Computed values

| Crystal | Symmetry | System | Functional | Remark | Surface energy σ [J m-2] | lab value |
|---|---|---|---|---|---|---|
| Ag2CuSn | Pmn21 | (100) surface, 6.9 Å film | PBEsol | - | 0.9 | - |
| B2 MgSc | Pm-3m | (110) surface, 10.1 Å film | r2SCAN | - | 1.2 | - |
| WP2 | Cmc21, orthorhombic | (010) slab, 5.6 Å thick | PBE | doubtful: it includes the strain energy of another functional's geometry | 1.4 | - |
| Pt3Ti3Ge2Si | I-4m2, tetragonal | (100) slab, 8.4 Å thick | PET-OMat-S+D3(BJ) (machine-learned potential) | - | 2.5 | - |
| Li2Pt | P6/mmm | (11-20) surface, 6.3 Å film | PBEsol | - | 1.1 | - |
| Na2CdSi | F-43m | (110) surface, 9.9 Å film | PBE | - | 0.3 | - |
| Ni5Pd | C2/m, monoclinic | (100) slab, 11.3 Å thick | MEAM (force field) | - | 1.9 | - |
| Fe2Cr | P-3m1, trigonal | (10-10) slab, 13.7 Å thick | vdW-DF | doubtful: it includes the strain energy of another functional's geometry | 2.7 | - |
| RhTi | P-6m2, hexagonal | (11-20) slab, 10.0 Å thick | PET-MAD-S 1.6 (machine-learned potential) | - | 2.1 | - |
| marcasite-type RuP2 | Pnnm, orthorhombic | (100) slab, 10.2 Å thick | PBE | doubtful: it includes the strain energy of another functional's geometry | 2.4 | - |
| sphalerite (ZnS) | - | (110) slab, 17.1 Å thick | PBEsol | - | 0.5 | - |
| WC-type NbN | P-6m2, hexagonal | (11-20) slab, 4.4 Å thick | PBEsol | - | 3.2 | - |
| TaMoCN | P3m1 | (11-20) surface, 4.4 Å film | r2SCAN | - | 2.9 | - |
| RhLaGe3 | I4mm, tetragonal | (100) slab, 6.7 Å thick | MACE-MPA-0 (machine-learned potential) | - | 0.9 | - |
| GeSnO4 | Cmmm | (010) surface, 10.0 Å film | TPSS | doubtful: it includes the strain energy of another functional's geometry | 1.1 | - |
| Sn8AuPd | C222, orthorhombic | (010) slab, 17.4 Å thick | PBEsol | - | 0.5 | - |
| Ag2S | Cmcm | (100) surface, 7.0 Å film | PBE | doubtful: it includes the strain energy of another functional's geometry | 0.3 | - |
| ordered Hf0.5Zr0.5O2 | P21/m, monoclinic | (010) slab, 5.4 Å thick | PBE | - | 1.6 | - |
| TlSbPBr | R3m, rhombohedral | (11-20) slab, 4.0 Å thick | PET-OMat-S (machine-learned potential) | - | 0.2 | - |
| NaNO2 | Imm2, orthorhombic | (110) slab, 5.9 Å thick | PET-MAD-S 1.6 (machine-learned potential) | - | 0.2 | - |
| KI | Fm-3m | (001) surface, 10.5 Å film | SevenNet-0 (machine-learned potential) | - | 0.1 | surface energy 0.139 J/m² ((001) face, extrapolated to 0 K, cleavage or contact angle) |
| Cu2Co | Fm-3m, cubic | (110) slab, 7.8 Å thick | PBEsol | doubtful: it includes the strain energy of another functional's geometry | 1.8 | - |
| SnNi3 | Pmmn, orthorhombic | (100) slab, 10.5 Å thick | LDA | doubtful: it includes the strain energy of another functional's geometry | 1.9 | - |
| ZnCd2SSe2 | I-4m2, tetragonal | (100) slab, 6.3 Å thick | MACE-MPA-0 (machine-learned potential) | - | 0.3 | - |
| beta-SbO2 | C2/c, monoclinic | (100) slab, 8.7 Å thick | SevenNet-0 (machine-learned potential) | - | 0.9 | - |
| orthorhombic NiGe | - | (010) slab, 5.2 Å thick | vdW-DF-cx | - | 1.8 | - |
| NaC | I41/acd, tetragonal | (110) slab, 4.8 Å thick | PBE | - | 0.4 | - |
| CoRu3 | C2/m, monoclinic | (001) slab, 13.7 Å thick | LDA | doubtful: it includes the strain energy of another functional's geometry | 3.7 | - |
| ordered Ta0.5Nb0.5P | Cm, monoclinic | (010) slab, 8.3 Å thick | LDA | doubtful: it includes the strain energy of another functional's geometry | 3.2 | - |
| In3GaN4 | R3m | (11-20) surface, 5.2 Å film | PET-OMAD-S (machine-learned potential) | - | 1.5 | - |
| ScAg2Al | Fm-3m | (110) surface, 9.2 Å film | WC | doubtful: it includes the strain energy of another functional's geometry | 1.4 | - |
| rock-salt SnP | Fm-3m, cubic | (001) slab, 5.6 Å thick | PBE | doubtful | 0.3 | - |